Computed values

zircon-type scandium vanadate, (1 1 0) facet, slab thickness = 9.6 Å | DFT (PBEsol) | electron affinity 5.23 eV
InAg6SrBa in #156 | PET-MAD-S 1.6 (machine-learned potential) | transverse speed of sound in a polycrystal 1.268 km/s | elastic Debye temperature 147.7 K
ZnTe (zinc telluride) in #59, (1 0 0) facet, slab thickness = 8.6 Å | BEEF-vdW | ionization potential 5.63 eV [experiment: ZnTe (cubic): ionisation energy 5.76 eV (298 K, photoelectric threshold)]
Sc6YN7 in #71 | HSE06 hybrid DFT | calculated widest gap near the Fermi level 0.913 eV | calculated gap between filled and empty levels 0.913 eV
scheelite LLF, (0 0 1) facet, slab thickness = 10.5 Å | HSE06 hybrid DFT | calculated band gap 8.86 eV [experiment: bulk LiLuF4 (scheelite, I41/a): band gap 10.4 eV (single crystal)]
InIr8 in #139, point defect Cu_{Ir} (next to 2 In and 10 Ir), 1 of 24 replaced | r2SCAN meta-GGA | density of states within about 0.4 eV of the Fermi level 1.063 states/eV per atom
MnSb2S4 in #2, point defect Se_{S} (site 4 of 4), 1 of 16 replaced | r2SCAN+rVV10 (remark: not the ground state) | lattice constant a 3.813 Å | lattice constant b 6.617 Å | lattice constant c 13.84 Å | mean distance from the doped site to its 3 nearest neighbours 2.673 Å | change in volume per atom 0.506 %
IrY4Mg3 in #123, point defect Y_{Ir}^×, 32-site supercell, all Δμ = 0 relative to the elemental phases | r2SCAN meta-GGA | defect formation energy 2.92 eV
KScSe2 in R-3m | DFT (PBEsol) | volume 25.3 Å³ per atom
MoW2Ta in #225, (1 1 0) facet, slab thickness = 9.0 Å | DFT (PBEsol) | surface energy 3.30 J/m²
Co2Fe7 in #164, (10-10) facet, slab thickness = 6.9 Å | MEAM (force field) (remark: doubtful) | surface energy 2.47 J/m²
Cu4NiCa in #187, point defect Ca_{i}^×, 36-site supercell | DFT (PBEsol) | density of states within about 0.4 eV of the Fermi level 0.408 states/eV per atom
Al3PtTi2 in #194 | r2SCAN meta-GGA | density of states within about 0.4 eV of the Fermi level 0.550 states/eV per atom | spin polarisation near the Fermi level -20.65 % | largest spin moment on one atom 0.857 μB
CrV3Zr2 in #166, point defect Nb_{V}, 1 of 12 replaced | r2SCAN+SOC | density of states within about 0.4 eV of the Fermi level 1.321 states/eV per atom
CdPb4STe4 in #166, (11-20) facet, slab thickness = 8.8 Å | vdW-DF2 (remark: doubtful: it includes the strain energy of another functional's geometry) | surface energy 0.16 J/m²
LaRu2GeP in I4mm, neutral La interstitial, 25-atom cell | r2SCAN meta-GGA | largest shift of a host atom 0.672 Å
IrRh2Co4 in C2/m, (100) surface, 8.5 Å film | DFT (PBEsol) | density of states within about 0.2 eV of the Fermi level 1.399 states/eV per atom | spin polarisation near the Fermi level -30.27 % | largest spin moment on one atom 1.885 μB
InTi2N MAX phase | r2SCAN+SOC | density of states within about 0.4 eV of the Fermi level 0.509 states/eV per atom
V2AlC (vanadium aluminum carbide) in #160, (11-20) facet, slab thickness = 7.2 Å | HSE06 hybrid DFT (remark: doubtful: it includes the strain energy of another functional's geometry) | surface energy 2.94 J/m²
Pt2Hf, (101)-oriented film, t_film ≈ 13 Å, surface ∥ parent {301}_tet | optB88-vdW | density of states within about 0.2 eV of the Fermi level 0.454 states/eV per atom
BiPdCa in #62, (1 0 0) facet, slab thickness = 14.8 Å | r2SCAN meta-GGA | work function 3.96 eV
AuK5P2 in #166, (11-20) facet, slab thickness = 5.6 Å | r2SCAN meta-GGA | work function 1.66 eV
AuBi2Sb in R-3m, neutral Bi vacancy, 28-atom cell | DFT-LDA | density of states within about 0.4 eV of the Fermi level 0.499 states/eV per atom
CsTlZn2Sb2 in P-3m1, (11-20) surface, 9.0 Å film | DFT-LDA (remark: doubtful: it includes the strain energy of another functional's geometry) | surface energy 0.43 J/m²